{"formula": "Ru(0001) slab with H adatoms in threefold fcc sites at full monolayer coverage", "case": "C atom (in C10H31N5Ta, which has no bond to the surface; bonded to 3 H and N; one of 10 alike) of reacted Ta(NMe2)5 (turned into C10H31N5Ta (with H from the slab, with no bond to the surface)), coverage 0.99 × 10¹⁴ cm⁻²", "xc": "PBEsol ΔSCF on r2SCAN+rVV10 geometries", "remark": "not checked against measurements; other products may be lower; the hole is probably overscreened in this small cell; a charge-transfer final state, so the main line may lie higher", "core-level C 1s binding-energy shift (relative to C bonded to 3 H and N in gaseous Ta(NMe2)5, after adding the adsorbate-free surface's work function) [eV]": 0.66}
{"formula": "amorphous InGaZnO4", "case": "H atom (neighbours Ga at 1.57 Å (which has 3 O); nearest O at 2.46 and 2.60 Å) at an O vacancy holding one H (charge 0; as H on metal; the missing O was bonded to 2 In and 1 Ga; nearest metals Ga at 2.1 Å, Ga at 2.3 Å, In at 2.5 Å, In at 2.7 Å and In at 3.4 Å)", "xc": "DFT-r2SCAN", "remark": "a learned potential made the glass; it may ionize in a larger cell; this form is never the stable one in HSE06", "net s spin on the atom (in its PAW sphere) [electrons]": 0.005}